ordered Si0.5Ge0.5N (Pmn2_1, orthorhombic) / r²SCAN+D3(BJ) / hole mass (harmonic mean over directions): 0.370 m_e / highest zone-centre vibration of the computed cell: 994.9 cm⁻¹ / energy of mixing from SiN and GeN in the Pnnm structure: -17.31 meV/atom